DFT results

[r2SCAN+rVV10] monoclinic Mg2ZnCd5O8 (space group Cm) (remark: doubtful: it includes the strain energy of another functional's geometry): formation energy = -1.69 eV/atom
[PBEsol] NiPdGe2 (space group Pmn21): mean atomic volume = 14.5 Å3/atom
[PBE] trigonal Ga3P2Sb (space group P3m1), As_P center (site 4 of 4), site fraction 1/12: lattice parameter a = 4.059 angstrom, c = 20.13 angstrom, average nearest-neighbor distance at the 4-coordinate dopant site = 2.514 angstrom, relative change in volume per atom = 0.692 %
[PBEsol] trigonal MgHgZnTe3 (space group P3m1): hole effective mass mh* harmonically averaged over directions = 0.115 m_e, Hill shear modulus = 14.88 GPa, VRH-averaged elastic modulus E = 39.89 GPa, second-order elastic constant C11 = 64.78 GPa, second-order elastic constant C12 = 30.33 GPa
[LDA] tetragonal Hf2ZrCN2 (space group I4mm): average DOS within approximately ±0.4 eV of the Fermi level = 0.250 states/eV per atom
[PET-OMat-S (machine-learned potential)] HfZrTaSe6, neutral V_Se center (next to 1 Hf and 2 Zr) in a sheet, 27 atoms per supercell, pure elements as reference: defect formation enthalpy ΔHf = 2.51 eV
[HSE06@PBE] ZrO2 (space group Pca21), (100) surface, 5.3 Å film: EA = 2.89 eV [lab value: ZrO2 (phase not stated): electron affinity 2.5 eV]
[PBE+D3] Ga2SeS (space group P63mc), sheet, 1 layer (remark: doubtful): EA = 3.32 eV